First-principles data

| compound | space group | system | method | remark | surface energy [J/m2] |
|---|---|---|---|---|---|
| rhombohedral RhCo5Ni | R3m, #160 | (11-20) face, 6.3 Å thick film | PET-OMat-S (machine-learned potential) | - | 2.3 |
| tetragonal ScPt2Zn | I-4m2, #119 | (100) face, 5.7 Å thick film | r²SCAN | - | 1.8 |
| monoclinic Ba3Si2As4 | C2/c, #15 | (001) face, 12.9 Å thick film | LDA | doubtful: it includes the strain energy of another functional's geometry | 0.5 |
| cubic NiBi2 | Pa-3, #205 | (110) face, 6.9 Å thick film | r2SCAN+rVV10 | doubtful: it includes the strain energy of another functional's geometry | 0.7 |
| orthorhombic Ag3GeS4 | Pmn21, #31 | (010) face, 13.6 Å thick film | PBEsol | - | 0.2 |
| monoclinic IrPtGe2 | P21/m, #11 | (010) face, 3.7 Å thick film | WC | doubtful: it includes the strain energy of another functional's geometry | 1.2 |
| trigonal MgZn2N2 | P-3m1, #164 | (11-20) face, 6.6 Å thick film | PET-OMat-S (machine-learned potential) | - | 1.1 |
| rhombohedral IrCo2Al4 | R-3m, #166 | (0001) face, 6.5 Å thick film | HSE12s | doubtful: it includes the strain energy of another functional's geometry | 2.0 |
| Heusler NdCu2In | - | (110) face, 4.7 Å thick film | LDA+U | doubtful: it includes the strain energy of another functional's geometry | 0.7 |
| monoclinic ScZr2Au6 | C2/m, #12 | (010) face, 7.7 Å thick film | PET-MAD-S 1.6 (machine-learned potential) | - | 1.2 |
| tetragonal Cu7GaSi2 | I4/mmm, #139 | (100) face, 4.0 Å thick film | r²SCAN | doubtful: the cells may differ in a second way, such as a distortion that only some of them made, so their differences needn't come from the stated change | 1.1 |
| tetragonal Sc4SiPS2 | I-4m2, #119 | (100) face, 7.9 Å thick film | HISS | doubtful: it includes the strain energy of another functional's geometry | 0.8 |
| AuSnBi | P3m1 | (11-20) surface, 8.4 Å film | r²SCAN | doubtful: it includes the strain energy of another functional's geometry | 0.6 |
| CsAu2F7 | C2/c | (001) surface, 9.4 Å film | r2SCAN+D3(BJ)-ATM | - | 0.2 |
| ZrAu2Ga | Fm-3m | (110) surface, 7.0 Å film | PET-MAD-S 1.6 (machine-learned potential) | - | 1.2 |
| Ir4PtAl5 | P4/mmm | (110) surface, 8.3 Å film | HSE06 | doubtful: it includes the strain energy of another functional's geometry | 2.3 |